Computed values

IGZO (P2/m, No. 10), Li_Zn–Li_Zn, Ga and Zn ordered in rows, charge -1, spin 1/2, about Cs symmetry, nucleus: O with 2 Ga at 1.86 to 2.12 Å and 2 Zn at 2.03 Å, 2.67 Å from the atom with the most spin; DFT-HSE06; isotropic ¹⁷O hyperfine coupling a -5.46 MHz; axial ¹⁷O hyperfine coupling b (A∥ = a + 2b) -7.73 MHz; quadrupole coupling eQVzz/h of ¹⁷O -2.74 MHz; field-gradient asymmetry η 0.20; net spin on the atom (in its Voronoi cell) 0.040 electrons; net s spin on the atom (in its PAW sphere) 0.001 electrons
intermediate in the aqueous oxidation of the Ge-Si bond of Ge(OH)2-Si on an edge of a ten-atom cage cut from silicon and capped with H, as on a (100) face, with Si elsewhere (a cluster model of SiGe) by peracetic acid, 3 further explicit waters, etchant at 1 mol/L, multistep oxidation; at this point: with the bond whole; B3LYP-D4/C-PCM; Ge-Si distance (bond to the leaving group) 2.436 Å
Ni substituting for Si at the Σ5 (310)[001] symmetric tilt grain boundary in fluorite CoSi2, substituting on the most open Si site, one solute atom per 0.89 nm²; DFT-r2SCAN (remark: not checked against measurements); segregation energy from a substitutional site in bulk CoSi2 (negative if bound) -1.57 eV
gaseous LaCp2H⁺, doublet, rearranged, cation of: bis(cyclopentadienyl)hydridolanthanum; ωB97X-D3(BJ); zero-point energy 4.848 eV